{"compound": "tetragonal P42/nmc phase of ZrO2 with Sc on 6.25% of the cation sublattice, 1.56% of O sites vacant for charge compensation and a further 3.12% vacant without compensation", "system": "stress-free, one quasi-random Zr30Sc2O61 cell", "method": "hybrid DFT (HSE06)", "remark": "not checked against measurements", "computed energy gap (counting any defect levels) [eV]": 1.99}
{"compound": "cation-anion co-doped bulk AlN in the graphite-like hexagonal phase (sheets held planar, Be replacing 4.17% of cations and O replacing 4.17% of anions)", "system": "stress-free, one quasi-random Al46Be2N46O2 cell", "method": "HSE06 on r2SCAN+rVV10 geometries", "remark": "this method missed its lab check", "computed energy gap (counting any defect levels) [eV]": 4.76}
{"compound": "Sc-doped wurtzite GaN with Sc on 41.7% of cation sites", "system": "(0001) film at +3% biaxial strain, one quasi-random Ga28Sc20N48 cell", "method": "HSE06 on r2SCAN+rVV10 geometries", "remark": "this method missed its lab check", "computed energy gap (counting any defect levels) [eV]": 3.27}
{"compound": "Sc-doped wurtzite AlN with Sc on 25% of cation sites, confined to alternate (0001) planes", "system": "stress-free, Al36Sc12N48 cell", "method": "HSE06 on r2SCAN+rVV10 geometries", "remark": "this method missed its lab check", "computed energy gap (counting any defect levels) [eV]": 4.86}
{"compound": "antiparallel bilayer of CdI2-type PbCl2 on InSe in AbbA CbA stacking", "system": "sites lettered from the bottom, anions in capitals, strained to a common lattice", "method": "rev-vdW-DF2", "remark": "not checked against measurements", "computed energy gap [eV]": 1.21}
{"compound": "wurtzite AlN with Zn on 8.33% of the cation sites and Si on 8.33% of the cation sites", "system": "(0001) film at 0% biaxial strain, one quasi-random Al40Zn4Si4N48 cell", "method": "DFT (r2SCAN)", "remark": "the same calculation in HSE06 missed its lab check", "computed energy gap (counting any defect levels) [eV]": 3.86}
{"compound": "B1-phase Ga0.75Sc0.25N with La occupying 4.17% of cation sites", "system": "stress-free, one quasi-random Ga34Sc12La2N48 cell", "method": "DFT-LDA", "remark": "the same calculation in HSE06 missed its lab check", "computed energy gap (counting any defect levels) [eV]": 1.80}
{"compound": "perovskite SrTiO3:Ba (1 Ba_Sr per 4 f.u.)", "system": "(001) film at -1% biaxial strain, space group P4mm", "method": "HSE06 on r2SCAN+rVV10 geometries", "remark": "not checked against measurements; for one orientation of the dopants", "computed energy gap [eV]": 3.40}
{"compound": "tetragonal (P42/nmc) phase of ZrO2 doped with Bi on 18.8% of cation sites, with 4.69% of the O sites vacant for charge compensation", "system": "stress-free, one quasi-random Zr26Bi6O61 cell", "method": "hybrid DFT (HSE06)", "remark": "not checked against measurements; the tetragonal cell is distorted, and is tetragonal only on average", "computed energy gap (counting any defect levels) [eV]": 4.46}
{"compound": "polar orthorhombic (space group No. 29) ZrO2 co-substituted with Y (6.25% of cation sites) and Si (3.12% of cation sites) plus compensating O-site vacancies (1.56% of O sites)", "system": "stress-free, one quasi-random Zr29Y2SiO63 cell", "method": "hybrid DFT (HSE06)", "remark": "not checked against measurements", "computed energy gap (counting any defect levels) [eV]": 5.29}
{"compound": "wurtzite AlN with Be on 6.25% of the cation sites and compensating vacancies on 2.08% of the N sites", "system": "stress-free, one quasi-random Al45Be3N47 cell", "method": "hybrid DFT (HSE06)", "remark": "this method missed its lab check", "computed energy gap (counting any defect levels) [eV]": 3.18}
{"compound": "Be-doped wurtzite ZnO with Be on 8.33% of cation sites", "system": "(0001) film at -3% biaxial strain, one quasi-random Zn44Be4O48 cell", "method": "DFT (PBEsol)", "remark": "the same calculation in HSE06 missed its lab check", "computed energy gap (counting any defect levels) [eV]": 0.92}
{"compound": "rutile TiO2 with 1 Sn for Ti in 8 formula units", "system": "(001) film at +2% biaxial strain, space group P1", "method": "DD-PBE0 on r2SCAN+rVV10 geometries", "remark": "not checked against measurements", "computed energy gap [eV]": 3.33}
{"compound": "polar orthorhombic ZrO2 (space group 29) with cation-site Be at 3.12% and compensating O vacancies on 1.56% of the O sublattice", "system": "stress-free, one quasi-random Zr31BeO63 cell", "method": "HSE06 on r2SCAN+rVV10 geometries", "remark": "not checked against measurements", "computed energy gap (counting any defect levels) [eV]": 5.14}
{"compound": "Sc-doped monoclinic ZrO2 (P21/c) with Sc on 6.25% of cation sites and charge-compensating vacancies on 1.56% of O sites", "system": "clamped to the polar phase's (001) plane at -2% biaxial strain, in its own lowest orientation, one quasi-random Zr30Sc2O63 cell", "method": "HSE06 on r2SCAN+rVV10 geometries", "remark": "not checked against measurements", "computed energy gap (counting any defect levels) [eV]": 5.07}
{"compound": "tetragonal polymorph of HfO2 (P42/nmc)", "system": "clamped to the polar phase's (101) plane at -1% biaxial strain, in its own lowest orientation", "method": "HSE06 on r2SCAN+rVV10 geometries", "remark": "not checked against measurements", "computed energy gap [eV]": 6.35}